When a Ga atom (bonded to 4 O; 2.72 Å from the defect) at an O vacancy (charge +2; the missing O was bonded to 3 Ga; nearest metals Ga at 1.6 Å, Ga at 2.1 Å, Ga at 2.7 Å, Ga at 2.7 Å and In at 3.2 Å) in amorphous InGaZnO4 (cooled at 3 K/ps) is calculated with r²SCAN (remark: not checked against measurements; a learned potential made the glass; includes a lasting rearrangement of the glass; without the cell's charged background, about 0.2 eV higher per unit of positive charge; with the core hole its sign may differ), the Ga 1s BE shift (initial state only) vs. mean Ga BE of the defect-free film is -0.01 eV and the initial-state Ga 1s core-level binding energy shift relative to the same atom in the defect-free structure is 0.03 eV.
We ran transition-state theory on HSE06//r2SCAN+rVV10 with r2SCAN+rVV10's prefactor on an individual Ga atom on an uncovered GaAs(110) substrate (remark: the same calculation in r2SCAN+rVV10 missed its lab check on barriers) and found that its single-path hopping rate in the second most favorable direction at 25 °C is 380 s⁻¹, its single-path hopping rate in the second most favorable direction at 100 °C is 34000 s⁻¹, its single-path hopping rate in the second most favorable direction at 250 °C is 5.6e+06 s⁻¹ and its single-path hopping rate in the second most favorable direction at 400 °C is 9.5e+07 s⁻¹.
We ran HSE06-D3(BJ)//r2SCAN+rVV10 on the etch step Br2(g) → Br (on a further H) + Br (on the site's own Ge and its neighbour Ge), with the surface's Ge-Ge (the named bond) and Ge-H parted, which frees HBr (the first reaction of Br2 near the Ge-Ge dimer bond of (*Ge)2(*GeH)GeBr) on Ge(100)(2×1) with two H atoms per dimer (one on each Ge) (supercell cross-section 1.28 nm²) (remark: r2SCAN+rVV10 missed its lab check on barriers; another bond may react more easily) and found that its barrier height ΔE‡ above the adsorbed pre-reaction complex is 0.43 eV, its E(TS) − E(separated reactants) is -0.02 eV and its reverse activation barrier is 1.22 eV.
We ran r2SCAN on r2SCAN+rVV10 geometries on the reaction Si-O + HBr → Si-Br + H-O of one molecule with one Si-O bond in a-Si₄O₅N₂ (attack on Si bonded to 3 O and 1 N, cleaving one typical 1.66 Å bond to O that bridges 2 Si at 93°) (remark: the same calculation in r2SCAN+rVV10 missed its lab check on reaction energies; a learned potential made the glass; the attacked bond doesn't fully break) and found that its energy change on reaction, starting from the free gas and the gas-free glass (negative when favoured) is 1.66 eV.
We ran RPBE on r2SCAN geometries on the recoil ejection of H from the surface of rearranged form of amorphous HfO2 with F, then modified (added HF: 5.0 per nm²) (PKA: H with 1 H–F bond to the surface, depth from topmost atom: 2.36 Å, direction: outward normal, cell: 1.19 nm², temperature: 0 K) (remark: not checked against measurements; a learned potential made the glass) and found that its single-point removal energy of neutral H with no geometry optimization is 5.60 eV.
When gadolinium and fluorine co-doped monoclinic HfO₂ (P21/c) with cation-site and anion-site dopant fractions of 12.5% and 6.25% respectively (0 GPa, Hf₂₈Gd₄O₆₀F₄ quasirandom supercell, single configuration) is calculated with r²SCAN, the orientationally averaged static dielectric constant, clamped cell is 17.2, the smallest principal component of the clamped static dielectric tensor is 14.7, the middle principal static relative permittivity at fixed strain is 18.0 and the largest principal static dielectric constant at fixed strain is 19.0.
When the reaction Al(CH3COO)2* + F* → Al vacancy + AlF(CH3COO)2(g) at a top Al atom (originally bonded to 6 F) on α-AlF3(01-12) at its sixfold site (1.92 nm² cell) is calculated with r2SCAN+rVV10 (remark: not checked against measurements; a state may be metastable), the desorption energy of the volatile etch product is 7.00 eV.
When Ni on Si's site in Si2CN4 (Aea2) is calculated with r2SCAN with HSE06 band edges (remark: such peaks were too low in GaN; this method missed its lab check on levels), the peak emission energy E_em for hole capture at charge -2 (if radiative) is 2.35 eV.
When a 3-atom Ag nanocluster on Mo(110) with O occupying threefold hollows in a (2×1) superstructure at 50% of a monolayer (most stable isomer not lying flat on the surface) is calculated with r2SCAN+rVV10, the minimum Ag-Ag interatomic distance in the cluster is 2.66 Å, the shortest bond length to surface Mo is 2.82 Å, the total Bader charge of the cluster is -0.03 e, the net Hirshfeld spin moment of the cluster is 0.0 μB and the E_adh, frozen free-cluster reference (positive = bound) is 4.19 eV.
When a Be-on-Ga substitution neighboring a Ti-on-Ga substitution in beta-gallium(III) oxide (C2/m) (charge +1, spin 1/2, on the Ga site with 4 O at a mean 1.84 Å and the Ga site with 6 O at a mean 2.00 Å, about Cs symmetry, nucleus: Ga with 4 O at 1.83 to 1.88 Å, 3.35 Å from the atom with the most spin, mean of 2 alike) is calculated with r2SCAN on HSE06 geometries (remark: the isotropic part lacks core polarization; in a test radical the isotropic part was over 25% off the all-electron value), the Fermi contact term for ⁶⁹Ga is -7.44 MHz and the axial hyperfine coupling constant b of ⁶⁹Ga (with A∥ = a + 2b) is 0.38 MHz.
We ran r2SCAN+rVV10 on a 5-atom Pd cluster on β-Si3N4(10-10) with 4.5 NH2 and 4.5 NH per nm² (lowest form found, unreacted with the surface) (remark: this method missed its lab check; may include a change of the surface itself) and found that its average adatom–adatom binding energy per atom of the cluster, isolated-adatom reference (positive = attractive) is 0.92 eV and its ΔE for detaching one adatom to infinite separation on the surface is 1.35 eV.
We ran HISS + one-dimensional multiphonon theory with HSE06 coupling on Rh on Ti's site in rutile TiO2 (P42/mnm) (net spin 3 μB at charge +2 and 2 μB at charge +1) (remark: the carrier changes its orbital on the way; depends on the cell's size; the host also self-traps holes; from an extrapolated curve; other routes probably dominate; such values missed their lab check badly, and real capture can be far faster) and found that its direct multiphonon hole capture cross-section at 300 K, charge state +1 is 5.5e-18 cm².
When the etch step (*C)3Si• + CH2F2(g) → (*C)3SiF + CH2F(g) (the dangling bond taking F from CH2F2) on H/4H-SiC(0001) at a coverage of one H on every surface Si site (supercell cross-section 0.98 nm²) is calculated with r2SCAN+rVV10 (remark: on the hexagonally stacked one of this polytype's two terraces), the highest occupied energy level of the slab relative to vacuum after the reaction step and removal of any gaseous product is -6.31 eV, the vacuum-referenced energy of the slab's lowest unoccupied state after reaction and desorption of any volatile product is -3.49 eV and the change in supercell dipole along the outward surface normal, from the pre-reaction surface to the post-reaction surface free of gaseous products is -0.10 e Å.
We ran RPBE//r2SCAN+rVV10 on the reaction O-H* + SiMe3(NMe2) → O-SiMe3* + HNMe2 (first ligand exchange) on hydroxylated monoclinic ZrO₂(-111) with 4.5×10¹⁴ cm⁻² bridging OH groups (periodic surface cell, 1.33 nm²) (remark: r2SCAN+rVV10 missed its lab check on barriers) and found that its ΔE‡ (largest minimum-to-saddle-point energy rise) is 1.25 eV, its apparent activation energy (TS relative to the separated reactants) is 1.45 eV and its backward barrier, largest climb from a minimum to a saddle is 1.51 eV.
We ran HSE06 on r2SCAN geometries on an In atom (with a share of the trapped electrons; neighbours O at 2.20, 2.28, 2.29 and 2.38 Å; H at 1.83 Å; nearest metal Ga at 2.63 Å; 1.83 Å from the defect) at an O vacancy with one H 2.8 Å away (charge -1; as H on metal; the missing O was bonded to 1 In, 1 Ga and 2 Zn; the metals nearest to the vacant site are Ga at 1.5 Å, In at 1.8 Å, Zn at 2.7 Å, Zn at 2.9 Å and Zn at 3.0 Å) in amorphous multicomponent oxide with In, Ga and Zn cations in a mole ratio of 3:1:2 (remark: such values missed their lab check, which had only other elements; a learned potential made the glass; it may ionize in a larger cell; metals trap two of the electrons, and in HSE06 such forms are almost never as stable as charge +1) and found that its nuclear quadrupole interaction constant C_Q(¹¹⁵In) is -377 MHz and its η (EFG) is 0.52.
We ran r2SCAN+rVV10 on an M-phase (P21/c) Hf₀.₅Zr₀.₅O₂ (111) film with 6 layers of metal ions and vacuum on both sides (Hf and Zr in alternate planes, bare, doped with 1 La for Hf and 1 interstitial H per 49 Å² cell, dopants in the second cation layer) (remark: this method missed its lab check) and found that its segregation energy E_seg relative to the centre of the film (negative if favourable) is -0.976 eV per La.